Formula; Symmetry; Theory; Remark; Result
orthorhombic trilithium heptaphosphide; P212121; r²SCAN + spin-orbit coupling; -; "a-axis Seebeck coefficient α_a (undoped, T = 900 K) 453 μV/K; intrinsic b-axis thermopower at 900 K -169 μV/K"
BaMg2Pb2; P4/nmm; r²SCAN + spin-orbit coupling; The undoped crystal's own electrons and holes change the coefficient by 10 μV/K or more up to 10²¹ per cm³ at 300 K, up to 10²¹ at 600 K and up to 10²¹ at 900 K, and the second set's often at heavier doping and lower temperature too. Those values, of which some even have their sign reversed, hang on the overlap, and on giving electrons and holes the same relaxation time. r2SCAN can close a real gap. HSE06 gives these bands no gap; a-axis Seebeck coefficient α_a (undoped, T = 300 K) -19 μV/K
orthorhombic In4As3P; Pmm2; HSE06 + spin-orbit coupling; -; intrinsic Seebeck coefficient at 300 K -810 μV/K
monoclinic InTeSe3; P21/m; HSE06 + spin-orbit coupling; -; "intrinsic S(300 K) along the σ_max axis 0 μV/K; intrinsic S(900 K) along the σ_max axis 0 μV/K"
hexagonal LuAl3C3; P63/mmc; HSE06 + spin-orbit coupling; -; intrinsic Seebeck coefficient at 300 K -116 μV/K
monoclinic SnSe3; P21/m; HSE06 + spin-orbit coupling; -; intrinsic S at T = 600 K along the principal axis with the smallest σ 3 μV/K
orthorhombic CaYCuTe2Se; Cmcm; r²SCAN + spin-orbit coupling; The undoped crystal's own electrons and holes change the coefficient by 10 μV/K or more up to 10¹⁹ per cm³ at 900 K, and the second set's often at heavier doping and lower temperature too. Those values hang on the gap, and on giving electrons and holes the same relaxation time. r2SCAN usually makes a gap too narrow. HSE06 gives these bands a gap of 1.01 eV; intrinsic Seebeck coefficient at 300 K 108 μV/K
orthorhombic Ba2MgBi2; Cmc21; r²SCAN + spin-orbit coupling; The undoped crystal's own electrons and holes change the coefficient by 10 μV/K or more up to 10¹⁸ per cm³ at 600 K and up to 10¹⁹ at 900 K, and the second set's often at heavier doping and lower temperature too. Those values hang on the gap, and on giving electrons and holes the same relaxation time. r2SCAN usually makes a gap too narrow. HSE06 gives these bands a gap of 0.47 eV; a-axis Seebeck coefficient α_a (undoped, T = 300 K) -43 μV/K
trigonal Ba2SrTe3; P-3m1; HSE06 + spin-orbit coupling; -; "a-axis Seebeck coefficient α_a (undoped, T = 900 K) -325 μV/K; S_c (undoped, 900 K) -320 μV/K"
monoclinic BaAuSe3; P21/m; HSE06 + spin-orbit coupling; -; "intrinsic Seebeck coefficient at 300 K 0 μV/K; intrinsic Seebeck coefficient at 600 K 0 μV/K"
orthorhombic BaLaAuTeSe2; Cmcm; r²SCAN + spin-orbit coupling; -; intrinsic Seebeck coefficient at 600 K 94 μV/K
hexagonal Cu3Ta7O19; P63/m; r²SCAN + spin-orbit coupling; The undoped crystal's own electrons and holes change the coefficient by 10 μV/K or more up to 10¹⁸ per cm³ at 900 K, and the second set's often at heavier doping and lower temperature too. Those values hang on the gap, and on giving electrons and holes the same relaxation time. r2SCAN usually makes a gap too narrow. In the DFT code and without spin-orbit coupling, HSE06 gives these bands a gap of 2.45 eV; "a-axis Seebeck coefficient α_a (undoped, T = 600 K) -603 μV/K; S_c (undoped, 600 K) -1221 μV/K; S_c (undoped, 900 K) -850 μV/K"
orthorhombic ScSbTe3; Pnma; HSE06 + spin-orbit coupling; -; S_c (undoped, 600 K) -125 μV/K
monoclinic Sr2CdUO6; P21/c; r²SCAN + spin-orbit coupling; -; intrinsic Seebeck coefficient at 900 K 1131 μV/K
hexagonal sodium diselenide; P63/mmc; HSE06 + spin-orbit coupling; -; intrinsic Seebeck coefficient at 600 K -624 μV/K
tetragonal Ba2Ca2Bi2Se; I4/mmm; HSE06 + spin-orbit coupling; -; "a-axis Seebeck coefficient α_a (undoped, T = 600 K) -4 μV/K; a-axis Seebeck coefficient α_a (undoped, T = 900 K) -7 μV/K"
monoclinic Hf2Se3S3; Pm; HSE06 + spin-orbit coupling; -; intrinsic Seebeck coefficient at 600 K -35 μV/K
orthorhombic Rh2Se3; Pbcn; r²SCAN + spin-orbit coupling; The undoped crystal's own electrons and holes change the coefficient by 10 μV/K or more up to 10²⁰ per cm³ at 300 K, up to 10²⁰ at 600 K and up to 10²¹ at 900 K, and the second set's often at heavier doping and lower temperature too. Those values, of which some even have their sign reversed, hang on the overlap, and on giving electrons and holes the same relaxation time. r2SCAN can close a real gap; intrinsic b-axis thermopower at 600 K -9 μV/K
tetragonal HfGeTe; P4/nmm; r²SCAN + spin-orbit coupling; The undoped crystal's own electrons and holes change the coefficient by 10 μV/K or more up to 10²¹ per cm³ at 300 K, up to 10²¹ at 600 K and up to 10²¹ at 900 K, and the second set's often at heavier doping and lower temperature too. Those values, of which some even have their sign reversed, hang on the overlap, and on giving electrons and holes the same relaxation time. r2SCAN can close a real gap. HSE06 gives these bands no gap; intrinsic Seebeck coefficient at 300 K -3 μV/K
2-manganese tetraphosphide; -; HSE06 + spin-orbit coupling; -; intrinsic Seebeck coefficient at 900 K -260 μV/K
orthorhombic IrGa2; Cmcm; r²SCAN + spin-orbit coupling; The undoped crystal's own electrons and holes change the coefficient by 10 μV/K or more up to 10²¹ per cm³ at 300 K, up to 10²¹ at 600 K and up to 10²¹ at 900 K, and the second set's often at heavier doping and lower temperature too. Those values hang on the overlap, and on giving electrons and holes the same relaxation time. HSE06 gives these bands no gap; "a-axis Seebeck coefficient α_a (undoped, T = 900 K) 2 μV/K; intrinsic b-axis thermopower at 300 K 7 μV/K; intrinsic b-axis thermopower at 900 K 18 μV/K"
Sr2Bi3; Pnna; r²SCAN + spin-orbit coupling; The undoped crystal's own electrons and holes change the coefficient by 10 μV/K or more up to 10²¹ per cm³ at 300 K, up to 10²¹ at 600 K and up to 10²¹ at 900 K, and the second set's often at heavier doping and lower temperature too. Those values, of which some even have their sign reversed, hang on the overlap, and on giving electrons and holes the same relaxation time. r2SCAN can close a real gap. HSE06 gives these bands no gap; intrinsic Seebeck coefficient at 300 K -9 μV/K
IrAsS4; C2/m; r²SCAN + spin-orbit coupling; The undoped crystal's own electrons and holes change the coefficient by 10 μV/K or more up to 10¹⁹ per cm³ at 600 K and up to 10²⁰ at 900 K, and the second set's often at heavier doping and lower temperature too. Those values, of which some even have their sign reversed, hang on the gap, and on giving electrons and holes the same relaxation time. r2SCAN usually makes a gap too narrow. HSE06 gives these bands a gap of 0.91 eV; "intrinsic S at T = 300 K along the principal axis with the smallest σ -23 μV/K; intrinsic S at T = 600 K along the principal axis with the smallest σ 19 μV/K"
paraelectric antimony sulfoiodide; -; HSE06 + spin-orbit coupling; -; "a-axis Seebeck coefficient α_a (undoped, T = 900 K) 163 μV/K; intrinsic b-axis thermopower at 900 K -682 μV/K; S_c (undoped, 900 K) -406 μV/K"